First-principles data

Hf$_9$N$_{10}$Rb [P$\bar{3}$m1]
functional: r²SCAN
area fraction of the dominant facet family in the Wulff shape: 76 %
particle elongation (Gibbs–Wulff construction): 1
particle sphericity from the Wulff construction: 0.56
5 nm particle formation energy: -1.668 eV atom⁻¹

Hf$_5$N$_6$Rb [R$\bar{3}$m]
functional: r²SCAN
area fraction of the dominant facet family in the Wulff shape: 62 %
particle elongation (Gibbs–Wulff construction): 1
particle sphericity from the Wulff construction: 0.70
5 nm particle formation energy: -1.586 eV atom⁻¹

Hf$_4$N$_3$Sn$_2$ [Cmcm]
functional: r²SCAN
area fraction of the dominant facet family in the Wulff shape: 70 %
area-weighted mean surface energy from the Wulff construction: 0.64 J m⁻²

CuO$_4$Tc [C2/m]
functional: r²SCAN
area fraction of the dominant facet family in the Wulff shape: 83 %
flatness of the minimum-surface-energy crystal shape: 1.06
particle elongation (Gibbs–Wulff construction): 2.57
5 nm particle formation energy: -1.245 eV atom⁻¹

germanium selenide (GeSe) [P6$_3$mc]
functional: r2SCAN+rVV10
area fraction of the dominant facet family in the Wulff shape: 64 %
particle elongation (Gibbs–Wulff construction): 1
5 nm particle formation energy: -0.070 eV atom⁻¹

LiMo$_2$S$_6$V [P6$_3$/mcm]
functional: r²SCAN
area fraction of the dominant facet family in the Wulff shape: 60 %
particle elongation (Gibbs–Wulff construction): 1

N$_{31}$Ti$_{29}$ [P4/mmm]
functional: r²SCAN
area fraction of the dominant facet family in the Wulff shape: 58 %
particle elongation (Gibbs–Wulff construction): 1
particle sphericity from the Wulff construction: 0.71
5 nm particle formation energy: -1.774 eV atom⁻¹

KSc30Se45 [C2/m]
functional: r²SCAN
area fraction of the dominant facet family in the Wulff shape: 84 %
flatness of the minimum-surface-energy crystal shape: 10.56
particle elongation (Gibbs–Wulff construction): 1.07

Al$_2$Mg$_3$O$_6$ [R$\bar{3}$m]
functional: r²SCAN
area fraction of the dominant facet family in the Wulff shape: 85 %
flatness of the minimum-surface-energy crystal shape: 10.64
particle elongation (Gibbs–Wulff construction): 1
particle sphericity from the Wulff construction: 0.42

Bi$_2$K$_2$W$_{13}$Zr$_2$ [P4/nmm]
functional: r2SCAN+rVV10
area fraction of the dominant facet family in the Wulff shape: 85 %
flatness of the minimum-surface-energy crystal shape: 10.40
particle elongation (Gibbs–Wulff construction): 1
particle sphericity from the Wulff construction: 0.43

As$_3$Bi$_2$O$_{12}$Sb$_3$ [Pc]
functional: r²SCAN
area fraction of the dominant facet family in the Wulff shape: 75 %
area-weighted mean surface energy from the Wulff construction: 0.20 J m⁻²

Hf$_2$N$_5$Sc$_3$ [I4/mmm]
functional: r2SCAN+rVV10
remark: 100% if the elements aren't told apart
area fraction of the dominant facet family in the Wulff shape: 66 %

Cu$_2$HgS$_3$SeSn [Cm]
functional: r2SCAN+rVV10
remark: 33% if the elements aren't told apart
area fraction of the dominant facet family in the Wulff shape: 20 %

As$_2$Cs$_2$LaPd$_5$ [Cmcm]
functional: r²SCAN
area fraction of the dominant facet family in the Wulff shape: 89 %

O$_{13}$Ru$_3$Sr$_3$ [P$\bar{1}$]
functional: r²SCAN
remark: with most of the surface rearranged
area fraction of the dominant facet family in the Wulff shape: 52 %
area-weighted mean surface energy from the Wulff construction: 0.36 J m⁻²
5 nm particle formation energy: -1.641 eV atom⁻¹
particle sphericity from the Wulff construction: 0.80

As$_2$Ba$_2$Ca$_8$Cs$_3$Ge$_4$ [I4/mmm]
functional: r2SCAN+rVV10
area fraction of the dominant facet family in the Wulff shape: 75 %
particle elongation (Gibbs–Wulff construction): 1